crystal & symmetry & system & functional & remark & substitution energy [eV] \\
\hline
CdI2-type SiS2 & P-3m1 & Br substituting for S, 1 in 36 & HSE06+D3(BJ) & doubtful: it includes the strain energy of another functional's geometry & 1.0 \\
Mg3In2Sn3 & P-1 & Bi substituting for Sn (next to 4 In, 6 Mg and 2 Sn), 1 in 12 & r2SCAN & doubtful: it relaxed to a cell whose proportions differ from the given one's by over 8% & 0.0 \\
MgIrGe & P-62m & indium incorporated on the germanium sublattice (In_Ge) (next to 3 Ir and 6 Mg), 1 of 9 replaced & MS-PBEl & doubtful: it includes the strain energy of another functional's geometry & 1.2 \\
TiAuAl & I4mm & lead incorporated on the aluminum sublattice (Pb_Al), 1 of 9 replaced & OFR2 & doubtful: it includes the strain energy of another functional's geometry & 1.8 \\
Sc8As3PSe4 & R-3m & chlorine incorporated on the selenium sublattice (Cl_Se) (site 1 of 2), 1 of 8 replaced & rVV10 & doubtful: it includes the strain energy of another functional's geometry & 0.2 \\
FeAlGe & P4_2/mmc & cobalt incorporated on the iron sublattice (Co_Fe), 1 of 8 replaced & r2SCAN & - & -0.6 \\
HgGa4Sb4Se & R3m & germanium incorporated on the gallium sublattice (Ge_Ga) (site 4 of 4), 1 of 16 replaced & HSE06 & doubtful: it includes the strain energy of another functional's geometry & 1.4 \\
InAsS & P2_1/m & silicon incorporated on the indium sublattice (Si_In), 1 of 8 replaced & MS-PBEl & doubtful: it includes the strain energy of another functional's geometry & 1.3 \\
V3RuRh4 & Amm2 & titanium incorporated on the vanadium sublattice (Ti_V) (site 1 of 3), 1 of 12 replaced & r2SCAN+rVV10 & doubtful: it includes the strain energy of another functional's geometry & -1.0 \\
Ga2AlPAs2 & C2 & Pb substituting for Ga (next to 3 As and 1 P), 1 in 12 & LDA & doubtful: it includes the strain energy of another functional's geometry & 1.9 \\
K3AlO3 & C2/m & Pb substituting for Al, 1 in 4 & SevenNet-l3i5+D3(BJ) (machine-learned potential) & - & 5.9 \\
ordered InP0.125As0.375Sb0.5 & Pmm2 & magnesium incorporated on the indium sublattice (Mg_In) (site 8 of 8), 1 of 16 replaced & GAM & doubtful: it includes the strain energy of another functional's geometry & 0.7 \\
WTi3C4 & I4/mmm & rhenium incorporated on the tungsten sublattice (Re_W), 1 of 4 replaced & SevenNet-l3i5 (machine-learned potential) & - & 0.8 \\
L12 TiRh3 & - & magnesium incorporated on the rhodium sublattice (Mg_Rh), 1 of 24 replaced & r2SCAN & - & 0.5 \\
Ba2CuZnO4 & P4/mmm & lithium incorporated on the copper sublattice (Li_Cu), 1 of 4 replaced & MACE-MPA-0 (machine-learned potential) & - & -1.9 \\
Co4Ga3Ge & P4/mmm & Ni substituting for Co (8-fold site), 1 in 16 & r2SCAN & doubtful & -0.5 \\
TiNi4Cu3 & Fmmm & Ta substituting for Ti, 1 in 4 & PBEsol & - & 0.5 \\
Ti4BiN2S & P-6m2 & zirconium incorporated on the titanium sublattice (Zr_Ti) (site 1 of 2), 1 of 16 replaced & r2SCAN-L & doubtful: it includes the strain energy of another functional's geometry & 0.0 \\
Ta4RhCo & P4/mcc & Al substituting for Co, 1 in 4 & HSE06 & - & 0.2 \\
In4N2PSb & Amm2 & tin incorporated on the antimony sublattice (Sn_Sb), 1 of 4 replaced & vdW-DF2 & doubtful: it includes the strain energy of another functional's geometry & 0.1 \\
NaCl-type YP & - & tellurium incorporated on the phosphorus sublattice (Te_P), 1 of 16 replaced & LDA & doubtful: it includes the strain energy of another functional's geometry & 0.2 \\
Mg2ScPd2 & P-3m1 & copper incorporated on the magnesium sublattice (Cu_Mg), 1 of 12 replaced & r2SCAN & - & 0.9 \\
cubic Gd2O3 & - & phosphorus incorporated on the oxygen sublattice (P_O), 1 of 24 replaced & PBEsol & - & 6.7 \\
Ti3CrAl2C2 & P3m1 & scandium incorporated on the titanium sublattice (Sc_Ti) (site 3 of 3), 1 of 12 replaced & HSE06 & - & 0.9 \\
InN & F-43m & F substituting for N, 1 in 16 & vdW-DF3-opt2 & - & -2.0 \\
Cu3Zn & I4/mmm & silver incorporated on the copper sublattice (Ag_Cu) (site 2 of 2), 1 of 24 replaced & PBEsol & - & 0.4 \\
InGaAl2O6 & R3m & Ge substituting for Ga, 1 in 4 & optPBE-vdW & doubtful: it includes the strain energy of another functional's geometry & 2.2 \\
Sr3Pt7Au2 & C2/m & cadmium incorporated on the gold sublattice (Cd_Au), 1 of 6 replaced & r2SCAN & - & -0.2 \\
MgHf3Pd12 & P4/mmm & gold incorporated on the palladium sublattice (Au_Pd) (site 1 of 5), 1 of 24 replaced & PBEsol & - & -0.4 \\
pyrite-type SnO2 & Pa-3 & yttrium incorporated on the tin sublattice (Y_Sn), 1 of 8 replaced & SevenNet-l3i5+D3(BJ) (machine-learned potential) & - & -3.5 \\
ordered VMoGe1.5Si2.5 & Amm2 & manganese incorporated on the vanadium sublattice (Mn_V) (next to 3 Ge and 7 Si), 1 of 6 replaced & PBEsol & - & 0.5 \\
K4ZnAsP & R3m & barium incorporated on the potassium sublattice (Ba_K) (next to 3 As, 6 K and 1 P), 1 of 16 replaced & PBEsol+D3(BJ) & doubtful: it includes the strain energy of another functional's geometry & -0.3 \\